[r²SCAN-D4/SMD//B3LYP-D4] aqueous reaction of water with the GeSn model cluster GeH2(OH)-SnH3 that breaks the Ge–Sn bond, +3 explicit H2O, pure H2O, direct, no adduct (remark: this method missed its lab check; the change with temperature is unreliable): log10 k (Eyring, per bond, k in s⁻¹, 80 °C, pure water) = -4.4, log10 k (Eyring, per bond, k in s⁻¹, 160 °C, pure water) = -2.6
[ωB97M-V/C-PCM//B3LYP-D4] aqueous cleavage of the Si-H bond of Si(BH3⁻)(SiH3)(OH)-H (a cluster model of silicon with boron) by water, +3 explicit H2O, pure H2O, direct, no adduct (remark: this method missed its lab check; the change with temperature is unreliable): log10 k (Eyring, per bond, k in s⁻¹, 80 °C, pure water) = -11.2, log10 k (Eyring, per bond, k in s⁻¹, 160 °C, pure water) = -8.4
[PBE0-D3(BJ)/SMD//B3LYP-D4] aqueous cleavage of the Si-H bond of Si(OSiH3)3-H (a cluster model of silicon's native oxide) by water (helped by F⁻), 3 added explicit waters, c(etchant) = 1 mol/L, along the associative path (remark: this method missed its lab check; the change with temperature is unreliable): log10(k_Eyring/s⁻¹) per bond at 80 °C with 1 mol/L etchant = -2.1
[DLPNO-CCSD(T)/CBS//B3LYP-D4 plus ωB97M-V/SMD solvation] the aqueous cleavage of the Si-N bond of SiF3-N(SiH3)2 (a cluster model of silicon nitride) by HF, 3 further explicit waters, etchant at 1 mol/L, associative path (remark: this method missed its lab check; the change with temperature is unreliable; ωB97M-V's Si-N barriers are far below those from measured etch rates): log10(k_Eyring/s⁻¹) per bond at 80 °C with 1 mol/L etchant = 4.5
[ωB97M-V/C-PCM//B3LYP-D4] the aqueous oxidation of the Si-Si bond of SiH2(OH)-SiH2F (a cluster model of silicon) by H2O2, 3 further explicit waters, etchant at 1 mol/L, multistep oxidation (remark: this method missed its lab check; the change with temperature is unreliable): log10(k_Eyring/s⁻¹) per bond at 80 °C with 1 mol/L etchant = 0.6
[ωB97M-V/C-PCM//B3LYP-D4] reaction of the OH⁻ anion with Si(OH)3–GeH3 (model compound for SiGe) that cleaves the Si–Ge linkage in water, 3 added explicit waters, c(etchant) = 1 mol/L, along the associative path (remark: this method missed its lab check; the change with temperature is unreliable; ωB97M-V's barriers for Ge and SiGe are far above those from measured etch rates): log10(k_Eyring/s⁻¹) per bond at 80 °C with 1 mol/L etchant = 4.6
[r²SCAN-D4/SMD//B3LYP-D4] aqueous cleavage of the Si-O bond of Si(CH3)3-OSi(OH)3 (a cluster model of a silylated oxide or low-k film) by water (helped by F⁻), explicit solvation by 3 extra waters, 1 molar etchant, direct channel, not via an adduct (remark: this method missed its lab check; the change with temperature is unreliable): log10(k_Eyring/s⁻¹) per bond at 80 °C with 1 mol/L etchant = -5.1
[PBE0-D3(BJ)/SMD//B3LYP-D4] splitting of the Zr–N bond of Zr(OH)3-NH2 (a molecular model of the oxidised surface of zirconium nitride) on reaction with H3PO4 in water, 3 additional explicit waters, etchant concentration 1 mol/L, via initial coordination of the entering group to the metal (remark: this method missed its lab check; the change with temperature is unreliable; the metal has fewer neighbors than in many solids, so may react far more easily than its film; the metal may hold too few waters; ωB97M-V's barriers on metals are below measured ones): log10(k_Eyring/s⁻¹) per bond at 80 °C with 1 mol/L etchant = 6.2, log10(k_Eyring/s⁻¹) per bond at 160 °C with 1 mol/L etchant = 7.2
[LC-ωPBE-D3(BJ)/SMD//B3LYP-D4] aqueous GeF3-OGe(OH)3 + HF reaction (Ge–O cleavage, GeO2 cluster model), 3 added explicit waters, c(etchant) = 1 mol/L, along the associative path (remark: this method missed its lab check; the change with temperature is unreliable): log10(k_Eyring/s⁻¹) per bond at 80 °C with 1 mol/L etchant = 8.1
[LC-ωPBE-D3(BJ)/SMD//B3LYP-D4] Si-O bond breaking by acid hydrolysis (H3O⁺, aqueous) in the Si(OSiH3)3-OSiH3 cluster model of SiO2, 3 added explicit waters, c(etchant) = 1 mol/L, along the associative path (remark: this method missed its lab check; the change with temperature is unreliable; the vibrations don't confirm a saddle; probably too high, as the hydronium must stay beside the bond): log10(k_Eyring/s⁻¹) per bond at 80 °C with 1 mol/L etchant = -3.5, log10(k_Eyring/s⁻¹) per bond at 160 °C with 1 mol/L etchant = -2.5
[LC-ωPBE-D3(BJ)/SMD//B3LYP-D4] the aqueous cleavage of the Si-O bond of SiF2-O in the ring SiF2O(SiH2O)2 (a cluster model of strained SiO2) by acid hydrolysis with H3O⁺, 3 further explicit waters, etchant at 1 mol/L, associative path (remark: this method missed its lab check; the change with temperature is unreliable; probably too high, as the hydronium must stay beside the bond): log10(k_Eyring/s⁻¹) per bond at 80 °C with 1 mol/L etchant = 0.2, log10(k_Eyring/s⁻¹) per bond at 160 °C with 1 mol/L etchant = 0.8
[ωB97M-V/C-PCM//B3LYP-D4] aqueous reaction of water with the SiGe model cluster Ge(GeH3)2(OH)-SiH3 that breaks the Ge–Si bond, +3 explicit H2O, pure H2O, direct, no adduct (remark: this method missed its lab check; the change with temperature is unreliable; ωB97M-V's barriers for Ge and SiGe are far above those from measured etch rates): log10 k (Eyring, per bond, k in s⁻¹, 80 °C, pure water) = -14.3, log10 k (Eyring, per bond, k in s⁻¹, 160 °C, pure water) = -10.8